- methylated amorphous SiO2 (a model of SiOCH), with 2.8 Si-CH3 and 1.4 OH per nm², reaction O-H* + Si2H6 → O-SiH2(SiH3)* + H2, 1.45 nm² cell: ωB97M-V//r2SCAN+rVV10 with a CCSD(T) cluster correction (remark: r2SCAN+rVV10 missed its lab check on barriers; one patch of a glass that a learned potential made; the slab may have a lower form) transition-state energy relative to the separated reactants 1.34 eV
- clean Ru(0001), reaction [I]* + Hf(NMe2)4 → NMe2* + [I]Hf(NMe2)3 (Hf(NMe2)4 = tetrakis(dimethylamido)hafnium) at a full inhibitor layer of iodoethane (bound by EtI → C2H4* + I* + ½ H2; 2.5 per nm²), 1.57 nm² supercell: rev-vdW-DF2//r2SCAN+rVV10 (remark: not checked against measurements; from a constrained structure, not a true saddle; the products lie above the transition state) transition-state energy relative to the separated reactants 1.09 eV
- clean W(110), reaction MoCl5 → MoCl4* + Cl* at a full inhibitor layer of C6H6 (bound by C6H6 → C6H5* + ½ H2; 2.7 per nm²), less one molecule per cell,, 1.48 nm² supercell: r2SCAN+rVV10 (remark: not checked against measurements; from a constrained structure, not a true saddle) transition-state energy relative to the separated reactants -5.65 eV, ΔE‡ (from the adsorbed state) 0.30 eV, E_TS(inhibited) − E_TS(uninhibited), each at its best site 1.11 eV
- amorphous Si2N2O, reaction Si-N + H2 → Si-H + H-N of one molecule with one Si-N bond, lowest found in a search over such bonds: rev-vdW-DF2 on r2SCAN+rVV10 geometries (remark: barely checked against measurements; a learned potential made the glass; probably about 0.2 eV too low, to judge by coupled cluster on molecules) saddle-point energy (isolated molecule + pristine glass taken as zero) 1.21 eV
- Ga2O3 (amorphous), reaction Ga-O + H2O → Ga-OH + H-O of one molecule with one Ga-O bond, attack on Ga bonded to 4 O, cleaving one 1.79 Å bond to O that bridges 2 Ga at 103°, site chosen for low product energy: r2SCAN+rVV10 (remark: barely checked against measurements; a learned potential made the glass; other bonds change too; probably about 0.2 eV too low, to judge by coupled cluster on molecules; the search is unsure in glasses with a metal; the attacked bond doesn't fully break) saddle-point energy (isolated molecule + pristine glass taken as zero) -0.40 eV
- bare (100) face of TiN, reaction [C4H4N]* + MoO2Cl2 → Cl* + [C4H4N]MoO2Cl* at a full inhibitor layer of pyrrole (bound by pyrrole → C4H4N* + ½ H2; 3.9 per nm²), 1.78 nm² supercell: optB88-vdW//r2SCAN+rVV10 (remark: not checked against measurements; its electronic state is in doubt; other bonds change too) transition-state energy relative to the separated reactants -1.32 eV, ΔE‡ (from the adsorbed state) 0.65 eV
- a-WO3 surface (4.1 OH nm⁻²) representing the native oxide of tungsten, reaction O-H* + Hf(NMe2)4 → O-Hf(NMe2)3* + HNMe2 (Hf(NMe2)4 = tetrakis(dimethylamido)hafnium) at a full inhibitor layer of (dimethylamino)trimethylsilane (bound by SiMe3(NMe2) + H* → SiC3H9* + C2H7N; 2.7 per nm²), 1.46 nm² supercell: rev-vdW-DF2//r2SCAN+rVV10 (remark: not checked against measurements; a surface atom is drawn up, over an unknown barrier; from a constrained structure, not a true saddle; one patch of a glass that a learned potential made; the true top may be higher) transition-state energy relative to the separated reactants 2.70 eV, ΔE‡ (from the adsorbed state) 3.27 eV, E_TS(inhibited) − E_TS(uninhibited), each at its best site 3.80 eV
- a-HfO2 with an OH site density of 6.7 sites/nm², reaction O-H* + MoF6 → O-MoF5* + HF (with that O pulled off the surface), 1.19 nm² supercell: optB88-vdW//r2SCAN+rVV10 (remark: r2SCAN+rVV10 missed its lab check on barriers; a higher saddle may lie on the way; a lower path may exist; one patch of a glass that a learned potential made; other bonds change too) transition-state energy relative to the separated reactants -1.34 eV
- a-Si3N4 with 4.3 NH2/nm² and 4.3 NH/nm², reaction [C5H7O2]* + Hf(OtBu)4 → OtBu* + [C5H7O2]Hf(OtBu)3 (Hf(OtBu)4 = tetrakis(tert-butoxo)hafnium) at a full inhibitor layer of acetylacetone (enol) (bound by Hacac + NH2* → C5H7O2* + NH3; 3.4 per nm²), less one molecule per cell,, 1.16 nm² supercell: r2SCAN+rVV10 (remark: not checked against measurements; from a constrained structure, not a true saddle; its edge-sharing tetrahedra may be unusually reactive; one patch of a glass that a learned potential made; the slab has a lower form) transition-state energy relative to the separated reactants 3.54 eV
- bare Cu(111), reaction [C5H9O2]* + Hf(NMe2)4 → NMe2* + [C5H9O2]Hf(NMe2)3* (Hf(NMe2)4 = tetrakis(dimethylamido)hafnium) at a full inhibitor layer of pivalic acid (bound by tBuCOOH → C5H9O2* + ½ H2; 3.4 per nm²), less one molecule per cell,, 1.48 nm² cell: r2SCAN+rVV10 (remark: not checked against measurements; an unconfirmed saddle) transition-state energy relative to the separated reactants -0.24 eV, ΔE‡ (from the adsorbed state) 1.59 eV
- amorphous Al2O3 with 7.2 OH per nm², reaction Zr(NMe2)4 → Zr(NMe2)3* + NMe2* (Zr(NMe2)4 = tetrakis(dimethylamido)zirconium), 1.11 nm² cell: r2SCAN+rVV10 (remark: this method missed its lab check on barriers; crowded by its periodic images; one patch of a glass that a learned potential made; other bonds change too; the saddle may be that of another motion; the slab has a lower form) transition-state energy relative to the separated reactants -1.12 eV
- clean GaN(10-10), with one Al atom in the nearest like top site that isn't bonded to the site, reaction NH3(g) → NH2* + H* (dissociative adsorption; NH2 goes to the Ga atom and H to the N atom) at two bonded surface atoms (bare Ga and bare N), 1.32 nm² cell: HSE06-D3(BJ)//r2SCAN+rVV10 (remark: r2SCAN+rVV10 missed its lab check on barriers; a higher saddle may lie on the way) transition-state energy relative to the separated reactants -0.80 eV, activation energy of the reverse reaction 1.35 eV
- bare Co(0001), reaction Ru(tmm)(CO)3 → Ru(tmm)(CO)2* + CO* (Ru(tmm)(CO)3 = tricarbonyl(trimethylenemethane)ruthenium) at a full inhibitor layer of (dimethylamino)trimethylsilane (bound by SiMe3(NMe2) → SiC5H14N* + ½ H2; 2.0 per nm²), less one molecule per cell,, 1.47 nm² cell: r2SCAN+rVV10 (remark: not checked against measurements; from a constrained structure, not a true saddle) transition-state energy relative to the separated reactants -2.96 eV, ΔE‡ (from the adsorbed state) 0.17 eV, E_TS(inhibited) − E_TS(uninhibited), each at its best site -0.29 eV
- clean Mo(110), reaction Ru(EtCp)2 → Ru(EtCp)* + EtCp* (Ru(EtCp)2 = bis(ethylcyclopentadienyl)ruthenium) at a full inhibitor layer of butanethiol (bound by BuSH → C4H9S* + ½ H2; 5.9 per nm²), 1.54 nm² supercell: rev-vdW-DF2//r2SCAN+rVV10 (remark: not checked against measurements; from a constrained structure, not a true saddle; the inhibitors move aside, over an unknown barrier) transition-state energy relative to the separated reactants 8.02 eV, ΔE‡ (from the adsorbed state) 8.46 eV, E_TS(inhibited) − E_TS(uninhibited), each at its best site 10.18 eV
- Cu2O(100) with 5.6 bridging OH/nm² (model of native copper oxide), reaction O-H* + Hf(NMe2)4 → O-Hf(NMe2)3* + HNMe2 (Hf(NMe2)4 = tetrakis(dimethylamido)hafnium) at a full inhibitor layer of aniline (bound by aniline + OH* → C6H6N* + H2O; 4.2 per nm²), 1.43 nm² supercell: HSE06-D3(BJ)//r2SCAN+rVV10 (remark: not checked against measurements; from a constrained structure, not a true saddle) transition-state energy relative to the separated reactants 4.03 eV, ΔE‡ (from the adsorbed state) 4.78 eV
- hydroxylated m-ZrO2(-111) with 4.5 × 10¹⁴ bridging OH/cm², reaction O-H* + MoCl5 → O-MoCl4* + HCl at a full inhibitor layer of butanethiol (bound by BuSH + OH* → C4H9S* + H2O; 3.0 per nm²), less one molecule per cell,, 1.33 nm² supercell: rev-vdW-DF2//r2SCAN+rVV10 (remark: not checked against measurements; from a constrained structure, not a true saddle; the true top may be higher) transition-state energy relative to the separated reactants -0.51 eV, ΔE‡ (from the adsorbed state) 1.53 eV, E_TS(inhibited) − E_TS(uninhibited), each at its best site 1.19 eV